Simulation summary

SiCO₄ (C2)
functional: PW91
remark: doubtful: it includes the strain energy of another functional's geometry
formation energy: -1.91 eV per atom

Sn₆S₅Se (P2/m)
functional: SevenNet-0 (machine-learned potential)
formation energy: -0.41 eV per atom

In2GaAl3As6 (Cm)
functional: DFT-LDA
formation energy: -0.36 eV per atom

MgSc4CdAl2 (R-3m)
functional: DFT-LDA
formation energy: -0.36 eV per atom

VTiCrN₃ (P3̄m1)
functional: DFT (PBEsol)
formation energy: -1.23 eV per atom

LuAl3O6 (R3)
functional: DFT (PBE)
formation energy: -3.12 eV per atom

magnesium aluminium oxide (Cmcm)
functional: DFT-LDA
remark: doubtful: it includes the strain energy of another functional's geometry
formation energy: -3.37 eV per atom
measured: MgAl2O4 (Fd-3m): formation enthalpy = -2310.4 kJ/mol, or -3.4208 eV/atom (298 K)

ordered NiGe₀.₂₅Si₀.₇₅ (R3)
functional: DFT (PBE)
formation energy: -0.31 eV per atom

W2In2BC (Amm2)
functional: DFT (PBEsol)
formation energy: 0.34 eV per atom

Bi₂Hg₃S₂Cl₈ (C2/m)
functional: PBE+D3(BJ)
formation energy: -0.83 eV per atom

Zn₂MgSSe₂ (P3m1)
functional: DFT (PBEsol)
formation energy: -0.91 eV per atom

6H-zinc monosulfide
functional: MACE-MPA-0 (machine-learned potential)
formation energy: -0.82 eV per atom
measured: ZnS (phase not stated): formation enthalpy = -48.5 kcal/mol (298 K)

SnGe₅ (P2₁)
functional: WC
remark: doubtful: it includes the strain energy of another functional's geometry
formation energy: 0.12 eV per atom

MoMn2Si (Fm-3m)
functional: PET-OMat-S (machine-learned potential)
formation energy: -0.31 eV per atom

δ3-molybdenum mononitride
functional: r2SCAN+D3(BJ)
formation energy: -0.57 eV per atom
measured: MoN (phase not stated): formation enthalpy = -70 kJ/mol

GeY₃SbS₇ (P3m1)
functional: rVV10
formation energy: -1.49 eV per atom

titanium(IV) oxide(B)
functional: DFT (r2SCAN)
remark: doubtful: it includes the strain energy of another functional's geometry
formation energy: -3.36 eV per atom
measured: TiO2 (tetragonal (γ)): formation enthalpy = -944 kJ/mol, or -3.26 eV/atom (298 K)

Nb₂W₂Si₃Ge (Pmm2)
functional: BLYP
remark: doubtful: it relaxed to a cell whose proportions differ from the given one's by over 8%
formation energy: 0.02 eV per atom

ordered Si₀.₅Ge₂.₅C (P3m1)
functional: DFT-LDA
remark: doubtful: it includes the strain energy of another functional's geometry
formation energy: 0.46 eV per atom

MoWSe4 (P-6m2)
functional: PBE+D3(BJ)
formation energy: -0.62 eV per atom

FeSiAs (F-43m)
functional: DFT-LDA
formation energy: -0.24 eV per atom

Mg₅SSe₃Te (Imm2)
functional: r2SCAN+rVV10
formation energy: -1.40 eV per atom

Sn₂InPd (P3̄m1)
functional: rev-vdW-DF2
remark: doubtful: it includes the strain energy of another functional's geometry
formation energy: -0.26 eV per atom

CsNSe (Amm2)
functional: DFT (PBEsol)
formation energy: 0.23 eV per atom